First-principles data

| Formula | Space group | Case | Functional | Atomic volume [Å3/atom] |
|---|---|---|---|---|
| Co4GaSn3 | Pmmm | - | PBEsol | 14.1 |
| ordered Si<sub>0.5</sub>Sn<sub>0.5</sub> | Pmma | (001) biaxial strain, ε = +2.4% | PBEsol | 27.2 |
| BSiPN<sub>4</sub> | R3 | - | PBEsol+D3 | 11.9 |
| ordered MoSe<sub>0.5</sub>Te<sub>1.5</sub> | Pm | under uniaxial strain of +1.5% in the [100] direction | HSE06+D3(BJ) | 22.4 |
| Pd<sub>2</sub>CuSn<sub>4</sub> | R-3m | (10-10) biaxial strain, ε = -1.6% | MACE-MPA-0 (machine-learned potential) | 21.4 |
| La<sub>2</sub>AgCu | Amm2 | - | LDA | 24.6 |
| PbCdSn<sub>2</sub>Se<sub>4</sub> | Pmmm | - | r2SCAN | 26.7 |
| ordered Ta<sub>0.5</sub>Nb<sub>0.5</sub>Pt<sub>4</sub> | P4/m | - | PET-OMAD-S (machine-learned potential) | 15.3 |